{"compound": "α-cristobalite SiO2(101) with 4.9 single silanols per nm²", "system": "reaction O-InMe2* + H → O-InMe(CH2)* + H2 (hydrogen abstraction by a radical; following O-H* + InMe3 → O-InMe2* + CH4; the grafted In is bonded to one O and one OH of the surface), 1.63 nm² cell", "method": "r2SCAN+rVV10", "highest occupied level of the slab relative to the vacuum level after the reaction and removal of any gaseous product [eV]": -5.90, "slab LUMO energy relative to vacuum after the reaction step (any gaseous product removed) [eV]": -2.77, "change in outward dipole moment per cell from the pre-reaction to the post-reaction surface (any gaseous product removed) [e Å]": -0.02}
{"compound": "Cl-covered Si(111)", "system": "reaction GeCl2(g) + Cl* → GeCl3* (insertion in a surface bond) at a surface Si atom, 1.15 nm² cell", "method": "r2SCAN+rVV10", "remark": "its k-points omit Γ, so the gap may be too wide", "top of the slab's occupied states referenced to vacuum before the step [eV]": -6.01, "lowest unoccupied orbital energy of the unreacted slab on the vacuum scale [eV]": -4.82}